Computed values

| Compound | Case | Theory | Remark | Electric quadrupole coupling constant C_Q of the O-17 nucleus [MHz] |
|---|---|---|---|---|
| low-density a-InGaZnO4 model with ρ = 5.24 g·cm⁻³ | O atom (bonded to 1 In, 1 Ga and 1 Zn at 1.85 to 2.16 Å), sample 7, generated by quenching, no defect introduced | LAK on r2SCAN geometries | such values missed their lab check; a learned potential made the glass | 4.79 |